DFT results

When an N atom (bonded to 2 C and Hf, and to Si of the surface; one of 3 alike) of intact adsorbed Hf(NEtMe)4 on pristine β-Si3N4(0001) (adsorbate coverage of 0.67 per nm²) is calculated with r²SCAN on r²SCAN+rVV10 geometries (remark: the surface is metastable, as it has a lower form; partly dissociated, with a bond stretched by over 18%), the Bader charge of N (ground state) is -1.48 e, the Bader charge of N (with the core hole, counting its charge) is -1.31 e, the adsorbate's gain of Bader electrons with the core hole (which overstates the charge transfer) is 0.23 and the range of the initial-state N 1s shifts over the like atoms (highest less lowest) is 0.11 eV.